| Formula | Case | Theory | Remark | Substitution energy of H for Si, H from gaseous ½ H<sub>2</sub>, Si returned to solid Si [eV] |
|---|---|---|---|---|
| single H-for-Si substitution 5.0 Å under the mixed Ni–Si termination of NiSi(010) | axes b < a < c, H sits at the side of the vacancy, whose formation is included | RPBE on rescaled rev-vdW-DF2 geometries | the same calculation in rev-vdW-DF2 missed its lab check on pure metals | 1.54 |